First-principles data

PBEsol+DMFT gives Sc₃Ru₂In₃ in P31m, no. 157 a maximum long-time d-shell magnetic moment in the paramagnetic phase of 0.099 Bohr magnetons and a maximum equal-time d-shell moment of 1.467 Bohr magnetons. PBEsol+DMFT predicts that Ti6CuTeSe in P-6 has a maximum long-time d-shell magnetic moment in the paramagnetic phase of 0.162 Bohr magnetons, a maximum equal-time d-shell moment of 1.672 Bohr magnetons and a quasi-particle mass in units of the bare band mass of 1.228. PBEsol+DMFT gives TiCoGeSi in Pmn2₁, no. 31 a maximum long-time d-shell magnetic moment in the paramagnetic phase of 0.118 Bohr magnetons, a maximum equal-time d-shell moment of 1.639 Bohr magnetons and a quasi-particle mass in units of the bare band mass of 1.242. PBEsol+DMFT gives the (100) surface plane of Li₂RuSnO₆ in Pnn2, no. 34 (9.8 Å thick film) a maximum long-time d-shell magnetic moment in the paramagnetic phase of 2.336 Bohr magnetons and a maximum equal-time d-shell moment of 2.661 Bohr magnetons. PBEsol+DMFT gives the (101) surface plane of ThCr2Si2-type NdCo₂P₂ (3.5 Å thick film) a maximum long-time d-shell magnetic moment in the paramagnetic phase of 0.382 Bohr magnetons, a maximum equal-time d-shell moment of 1.416 Bohr magnetons and a quasi-particle mass in units of the bare band mass of 1.617. PBEsol+DMFT predicts that a neutral Mo vacancy in MoMn2Al in Fm-3m (32-atom cell) has a maximum long-time d-shell magnetic moment in the paramagnetic phase of 2.830 Bohr magnetons and a maximum equal-time d-shell moment of 3.200 Bohr magnetons. PBEsol+DMFT gives Mn₄Pd₃Ni in Fmmm, no. 69 a maximum long-time d-shell magnetic moment in the paramagnetic phase of 3.844 Bohr magnetons and a maximum equal-time d-shell moment of 3.941 Bohr magnetons. PBEsol+DMFT gives Ba₆Ru₂N₆O in R-3, no. 148 a maximum long-time d-shell magnetic moment in the paramagnetic phase of 0.801 Bohr magnetons and a maximum equal-time d-shell moment of 1.699 Bohr magnetons. PBEsol+DMFT gives a Ga_As center in CaNi₂SiAs in I4mm, no. 107 (1 in every 5 substituted) a maximum long-time d-shell magnetic moment in the paramagnetic phase of 0.073 Bohr magnetons and a maximum equal-time d-shell moment of 0.968 Bohr magnetons. PBEsol+DMFT predicts that K substituting for Cs in Cs2NbClI5 in I4mm (25% K) has a maximum long-time d-shell magnetic moment in the paramagnetic phase of 0.990 Bohr magnetons and a maximum equal-time d-shell moment of 1.724 Bohr magnetons. PBEsol+DMFT predicts that the (100) surface plane of ScMnPt₂ in I4/mmm, no. 139 (8.2 Å thick film) has a maximum long-time d-shell magnetic moment in the paramagnetic phase of 4.176 Bohr magnetons and a maximum equal-time d-shell moment of 4.237 Bohr magnetons. PBEsol+DMFT predicts that a (001) film of Rh3Ni4 (about 12 Å thick ({100} on the underlying cubic axes), with Ru for the outermost Rh) has a maximum long-time d-shell magnetic moment in the paramagnetic phase of 0.348 Bohr magnetons, a maximum equal-time d-shell moment of 1.671 Bohr magnetons and a quasi-particle mass in units of the bare band mass of 1.675. PBEsol+DMFT gives Co₃Ge₂ in R-3m, no. 166 a maximum long-time d-shell magnetic moment in the paramagnetic phase of 0.277 Bohr magnetons, a maximum equal-time d-shell moment of 1.417 Bohr magnetons and a quasi-particle mass in units of the bare band mass of 1.549. PBEsol+DMFT predicts that a neutral Ge_Tl center in Tl₂MnGeCl₆ in R-3, no. 148 (30-atom simulation cell) (remark: not the ground state) has a maximum long-time d-shell magnetic moment in the paramagnetic phase of 4.844 Bohr magnetons and a maximum equal-time d-shell moment of 4.860 Bohr magnetons. PBEsol+DMFT predicts that a Bi_Sn center in VSnO₂ in R-3m, no. 166 (1 in every 7 substituted) has a maximum long-time d-shell magnetic moment in the paramagnetic phase of 1.970 Bohr magnetons and a maximum equal-time d-shell moment of 2.179 Bohr magnetons. PBEsol+DMFT predicts that the (101) surface plane of Zr₄NiP in P4/mcc, no. 124 (6.1 Å thick film) has a maximum long-time d-shell magnetic moment in the paramagnetic phase of 0.056 Bohr magnetons, a maximum equal-time d-shell moment of 1.077 Bohr magnetons and a quasi-particle mass in units of the bare band mass of 1.028.